Q: What does r²SCAN+rVV10//rev-vdW-DF2 give for CH₃N(CH₃)CH₂C(CH₃)O adspecies on the Al termination of Ni₂Al₃(10-11) (remark: the same calculation in rev-vdW-DF2 missed its lab check on binding energies)?
A: The harmonic free energy of adsorption at 10 Pa (200 °C) is -1.72 eV, the harmonic free energy of adsorption at 10 Pa (300 °C) is -1.39 eV and the harmonic free energy of adsorption at 10 Pa (400 °C) is -1.06 eV.